Computed values

According to transition-state theory on HSE06-D3(BJ)//r2SCAN+rVV10, WCl5 adsorbed on OH-terminated amorphous HfO2 (6.7 OH nm⁻²) (1.19 nm² cell) (remark: not checked against measurements; includes a rearrangement of the surface; one patch of a glass that a learned potential made) has a Arrhenius activation energy of molecular desorption (250 °C) of 3.13 eV, a log10 of the rate constant of molecular desorption in s⁻¹ (150 °C) of -19.2, a log10 of the rate constant of molecular desorption in s⁻¹ (250 °C) of -12.1, a log10 of the rate constant of molecular desorption in s⁻¹ (350 °C) of -7.2 and a log10 of the rate constant of molecular desorption in s⁻¹ (450 °C) of -3.7.